Calculated properties

polar Pca2₁ HfO2 with cation-site fractions of 12.5% Ga and 12.5% Ta, σ = 0, Hf24Ga4Ta4O64 SQS (one configuration), monodomain, direction 1 = longest axis, direction 3 = +P defined from the fluorite structure | DFT (r2SCAN) (remark: not checked against measurements; the polar phase is strongly distorted; uncertain, as one strain is very soft) | piezoelectric strain constant d31 -81.5 pm/V | piezoelectric strain constant d32 1.8 pm/V | piezoelectric strain constant d15 -40.8 pm/V | piezoelectric strain constant d24 3.8 pm/V
ZrO2 (polar orthorhombic, Pca2_1) co-doped with Y on 6.25% and Ti on 3.12% of cation sites, with charge-compensating vacancies on 1.56% of the O sublattice, σ = 0, Zr29Y2TiO63 SQS (one configuration), monodomain, direction 1 = longest axis, direction 3 = +P defined from the fluorite structure | hybrid DFT (HSE06) (remark: not checked against measurements; uncertain, as one strain is very soft) | piezoelectric strain constant d31 -166.3 pm/V | piezoelectric strain constant d32 -30.1 pm/V | piezoelectric strain constant d15 -94.4 pm/V | piezoelectric strain constant d24 -25.1 pm/V
V/N co-substituted polar orthorhombic Hf0.5Zr0.5O2, V at 6.25% of the cation sublattice and N at 3.12% of the anion sublattice, σ = 0, Hf15Zr15V2O62N2 SQS (one configuration), monodomain, direction 1 = longest axis, direction 3 = +P defined from the fluorite structure | hybrid DFT (HSE06) (remark: not checked against measurements) | piezoelectric strain constant d31 -8.8 pm/V | piezoelectric strain constant d32 -1.5 pm/V | piezoelectric strain constant d15 -8.4 pm/V | piezoelectric strain constant d24 6.3 pm/V
Ti-doped polar orthorhombic HfO2 (Pca2₁) with Ti on 18.8% of cation sites, σ = 0, Hf26Ti6O64 SQS (one configuration), monodomain, direction 1 = longest axis, direction 3 = +P defined from the fluorite structure | r2SCAN+rVV10 (remark: not checked against measurements; uncertain, as one strain is very soft) | piezoelectric strain constant d31 -12.1 pm/V | piezoelectric strain constant d32 -2.7 pm/V | piezoelectric strain constant d15 -10.9 pm/V | piezoelectric strain constant d24 7.6 pm/V
polar Pca2₁ HfO2 with cation-site fractions of 12.5% Ga and 12.5% Nb, σ = 0, Hf24Ga4Nb4O64 SQS (one configuration), monodomain, direction 1 = longest axis, direction 3 = +P defined from the fluorite structure | DFT-LDA (remark: not checked against measurements; uncertain, as one strain is very soft) | piezoelectric strain constant d31 -6.5 pm/V | piezoelectric strain constant d32 -2.1 pm/V | piezoelectric strain constant d15 -5.5 pm/V | piezoelectric strain constant d24 11.5 pm/V
polar orthorhombic (Pca21) Hf0.25Zr0.75O2 with Gd on 12.5% of the cation sites and compensating vacancies on 3.12% of the O sites, σ = 0, Zr21Hf7Gd4O62 SQS (one configuration), monodomain, direction 1 = longest axis, direction 3 = +P defined from the fluorite structure | DFT (r2SCAN) (remark: not checked against measurements; the polar phase is strongly distorted; a more distorted form of the stress-free polar phase is lower; uncertain, as one strain is very soft; linear only in small strains) | piezoelectric strain constant d31 -5.0 pm/V | piezoelectric strain constant d32 -2.7 pm/V | piezoelectric strain constant d15 -1.6 pm/V | piezoelectric strain constant d24 16.3 pm/V
polar orthorhombic (Pca21) HfO2 with Sc on 18.8% of the cation sites and compensating vacancies on 4.69% of the O sites, σ = 0, Hf26Sc6O61 SQS (one configuration), monodomain, direction 1 = longest axis, direction 3 = +P defined from the fluorite structure | DFT (PBEsol) (remark: not checked against measurements; the polar phase is strongly distorted; a more distorted form of the stress-free polar phase is lower) | piezoelectric strain constant d31 3.5 pm/V | piezoelectric strain constant d32 -3.3 pm/V | piezoelectric strain constant d15 2.2 pm/V | piezoelectric strain constant d24 14.1 pm/V
polar o-phase of Hf0.5Zr0.5O2 (space group Pca2_1) doped with W at 12.5% of cation sites and charge-balanced by vacancies on 6.25% of cation sites, σ = 0, Zr14Hf12W4O64 SQS (one configuration), monodomain, direction 1 = longest axis, direction 3 = +P defined from the fluorite structure | DFT-LDA (remark: not checked against measurements; uncertain, as one strain is very soft) | piezoelectric strain constant d31 -85.5 pm/V | piezoelectric strain constant d32 36.9 pm/V | piezoelectric strain constant d15 -76.6 pm/V | piezoelectric strain constant d24 -7.7 pm/V
polar Pca2₁ ZrO2 with cation-site fractions of 9.38% Al and 9.38% V, σ = 0, Zr26Al3V3O64 SQS (one configuration), monodomain, direction 1 = longest axis, direction 3 = +P defined from the fluorite structure | DFT (PBEsol) (remark: not checked against measurements; uncertain, as one strain is very soft) | piezoelectric strain constant d31 -5.6 pm/V | piezoelectric strain constant d32 -2.5 pm/V | piezoelectric strain constant d15 -4.4 pm/V | piezoelectric strain constant d24 12.1 pm/V
polar orthorhombic (Pca21) ZrO2 with Gd on 6.25% of the cation sites, Si on 3.12% of the cation sites and compensating vacancies on 1.56% of the O sites, stress-free, one quasi-random Zr29Gd2SiO63 cell, single domain, axis 1 the long one and 3 along the polarization as counted from fluorite | hybrid DFT (HSE06) (remark: not checked against measurements) | piezoelectric strain constant d31 -0.9 pm/V | piezoelectric strain constant d32 -2.2 pm/V | piezoelectric strain constant d15 1.8 pm/V | piezoelectric strain constant d24 12.3 pm/V
polar orthorhombic (Pca21) ZrO2 with Gd on 12.5% of the cation sites, Ge on 6.25% of the cation sites and compensating vacancies on 3.12% of the O sites, stress-free, one quasi-random Zr26Gd4Ge2O62 cell, single domain, axis 1 the long one and 3 along the polarization as counted from fluorite | DFT (r2SCAN) (remark: not checked against measurements; the polar phase is strongly distorted) | piezoelectric strain constant d31 5.7 pm/V | piezoelectric strain constant d32 -2.7 pm/V | piezoelectric strain constant d15 1.9 pm/V | piezoelectric strain constant d24 15.0 pm/V
wurtzite GaN alloyed with Li and Ti at 12.5% and 25% of the cation sites, respectively, stress-free, Ga30Ti12Li6N48 SQS supercell, one configuration, monodomain | DFT (r2SCAN) (remark: the same calculation in r2SCAN+rVV10 missed its lab check) | piezoelectric strain constant d31 -2.8 pm/V | piezoelectric strain constant d15 -1.6 pm/V
polar o-phase of HfO2 (space group Pca2_1) doped with Mo at 12.5% of cation sites and charge-balanced by vacancies on 6.25% of cation sites, σ = 0, Hf26Mo4O64 SQS (one configuration), monodomain, direction 1 = longest axis, direction 3 = +P defined from the fluorite structure | DFT (PBEsol) (remark: not checked against measurements; uncertain, as one strain is very soft) | piezoelectric strain constant d31 -11.1 pm/V | piezoelectric strain constant d32 -4.4 pm/V | piezoelectric strain constant d15 -13.8 pm/V | piezoelectric strain constant d24 10.2 pm/V
Ce-doped polar orthorhombic Hf0.5Zr0.5O2 (Pca2₁) with Ce on 25% of cation sites, σ = 0, Hf12Zr12Ce8O64 SQS (one configuration), monodomain, direction 1 = longest axis, direction 3 = +P defined from the fluorite structure | r2SCAN+rVV10 (remark: not checked against measurements) | piezoelectric strain constant d31 -0.2 pm/V | piezoelectric strain constant d32 -2.0 pm/V | piezoelectric strain constant d15 -0.9 pm/V | piezoelectric strain constant d24 9.4 pm/V
polar orthorhombic (Pca21) Hf0.5Zr0.5O2 with Sc on 18.8% of the cation sites and compensating vacancies on 4.69% of the O sites, stress-free, one quasi-random Hf13Zr13Sc6O61 cell, single domain, axis 1 the long one and 3 along the polarization as counted from fluorite | DFT (r2SCAN) (remark: not checked against measurements; the polar phase is strongly distorted; a more distorted form of the stress-free polar phase is lower; uncertain, as one strain is very soft) | piezoelectric strain constant d31 8.3 pm/V | piezoelectric strain constant d32 -4.5 pm/V | piezoelectric strain constant d15 13.6 pm/V | piezoelectric strain constant d24 21.7 pm/V
HfO2 (polar orthorhombic, Pca2_1) co-doped with Y on 12.5% and Si on 6.25% of cation sites, with charge-compensating vacancies on 3.12% of the O sublattice, σ = 0, Hf26Y4Si2O62 SQS (one configuration), monodomain, direction 1 = longest axis, direction 3 = +P defined from the fluorite structure | r2SCAN+rVV10 (remark: not checked against measurements; the polar phase is strongly distorted) | piezoelectric strain constant d31 -6.6 pm/V | piezoelectric strain constant d32 -2.3 pm/V | piezoelectric strain constant d15 -1.3 pm/V | piezoelectric strain constant d24 10.0 pm/V